SG4 run on orthorhombic MgCaS2 [Cmcm] (remark: doubtful) finished: hole effective mass (harmonic mean over directions) = 0.496 m_0